Calculations on Pt on Mg's site in MgO (Fm-3m) (net spin 0 μB at charge +2 and 1 μB at charge +1) with HSE06 hybrid DFT (remark: the carrier changes its orbital on the way; such barriers missed their lab check, and real ones can be far lower) yield a nonradiative electron capture barrier in the Marcus approximation, charge state +2 before capture of 0.61 eV, a classical barrier to hole trapping by the defect in charge state +1, from configuration-coordinate curves of 0.18 eV and a nonradiative hole capture barrier in the Marcus approximation, charge state +1 before capture of 0.13 eV.